First-principles data

According to HSE06 hybrid DFT, the (010) orthorhombic GaPd2Ba surface (space group Pmmn) (13.9 Å film) has a calculated E_g of 0.00 eV.
At the r2SCAN+SOC level, monoclinic Ti2NbTe2Se4 (space group C2/m) shows a calculated E_g of 0.00 eV.
At the HSE06+D3(BJ) level, a two-dimensional structure of monoclinic MoTaS3Se (space group Cm) (3 layers) shows a calculated E_g of 0.00 eV.
According to r2SCAN+rVV10, the (001) cubic FeSeS surface (space group P213) (11.0 Å film) has a calculated E_g of 0.94 eV.
According to r2SCAN meta-GGA, a (110)-oriented film of AgW6 (about 8 Å thick ({521} on the underlying cubic axes)) has a calculated E_g of 0.00 eV.
At the DFT (PBEsol) level, the (100) orthorhombic ordered Hg0.2Zn0.8S0.8Se0.2 surface (space group Imm2) (3.9 Å film) shows a calculated E_g of 1.97 eV.
At the DFT (PBEsol) level, the (010) surface plane of monoclinic SrO2 (strontium peroxide) (space group C2/c) (7.6 Å film) shows a calculated E_g of 2.38 eV.
At the HSE12s level, IrB2 (space group Pmmn) shows a calculated E_g of 0.00 eV.
At the HSE06 hybrid DFT level, monoclinic La3Ba3As2PSe3 (space group Cm) shows a calculated E_g of 1.33 eV.
According to HSE06 hybrid DFT, the (11-20) trigonal PtLaSbO6 surface (space group P312) (7.9 Å film) has a calculated E_g of 2.35 eV.
At the HSE06 hybrid DFT level, orthorhombic NiRh2Cs2S4 (space group Fmmm) (remark: doubtful) shows a calculated E_g of 0.91 eV.
According to HSE06 hybrid DFT, the (100) tetragonal BiCaO2I surface (space group I4mm) (8.0 Å film) has a calculated E_g of 3.13 eV.
At the PBEsol+DMFT level, ZrNbMn2 (space group P4/mmm) shows a calculated E_g of 0.00 eV.
At the DFT (PBEsol) level, hexagonal ordered Sc6IrTe1.5Se0.5 (space group P-6) shows a calculated E_g of 0.00 eV.
At the MS0 level, the (010) monoclinic PtZr2Ge surface (space group P21/m) (5.9 Å film) shows a calculated E_g of 0.00 eV.
At the r2SCAN meta-GGA level, a (100)-oriented film of Pd2SrSb2 (about 14 Å thick, with Ni for the outermost Pd) shows a calculated E_g of 0.00 eV.
According to HSE06 hybrid DFT, the (110) monoclinic CdSbO2Cl surface (space group P21/m) (9.9 Å film) has a calculated E_g of 3.54 eV.
According to PBEsol+SOC, the (110) tetragonal AuNiPd2 surface (space group P4/mmm) (3.9 Å film) has a calculated E_g of 0.00 eV.
According to HSE06 hybrid DFT, the (100) tetragonal SnZnTl2Se4 surface (space group I-42m) (8.0 Å film) has a calculated E_g of 1.63 eV.
According to HISS+SOC, CsAc2F7 (space group Cmmm) has a calculated E_g of 8.28 eV.
According to HISS+SOC, the (100) surface of Cs2HfCl4Br2 (space group C2/m) (19.1 Å film) has a calculated E_g of 5.53 eV.
At the r2SCAN+D3(BJ) level, the (001) monoclinic VFrTe2 surface (space group C2/c) (8.5 Å film) shows a calculated E_g of 0.16 eV.
At the HSE03 level, monoclinic La6GeTe5 (space group C2/m) shows a calculated E_g of 0.00 eV.
According to HSE06 hybrid DFT, the (100) tetragonal Ni5Ru4V4 surface (space group I4/m) (9.2 Å film) has a calculated E_g of 0.00 eV.
According to DFT (PBEsol), the (100) tetragonal InIr2U2 surface (space group P4/mbm) (3.8 Å film) has a calculated E_g of 0.00 eV.
At the BEEF-vdW level, the (110) surface of VGaO3 (space group Cmcm) (9.0 Å film) (remark: not the ground state; doubtful: the gap is so narrow that the bands may be crossed or inverted) shows a calculated E_g of 0.03 eV.
At the HSE12s+SOC level, the (110) tetragonal ordered Ta2W0.5Mo0.5 surface (space group P4/mmm) (9.1 Å film) shows a calculated E_g of 0.00 eV.
According to r2SCANh, rhombohedral PbZrO3 (PZO) (space group R-3) has a calculated E_g of 3.92 eV.
According to HSE06 hybrid DFT, a (100)-oriented film of Ir8Mo (about 8 Å thick ({110} on the underlying cubic axes), with Co for the outermost Ir) has a calculated E_g of 0.00 eV.
At the HISS+SOC level, the (100) orthorhombic ordered Hg0.4Zn0.6S surface (space group Imm2) (3.9 Å film) shows a calculated E_g of 3.43 eV.
At the HSE06 hybrid DFT level, the (110) surface of Ta2S3 (space group P21/m) (8.6 Å film) shows a calculated E_g of 0.57 eV.
According to HSE06 hybrid DFT, the (11-20) rhombohedral Al4CdAs4Se surface (space group R3m) (8.1 Å film) has a calculated E_g of 2.06 eV.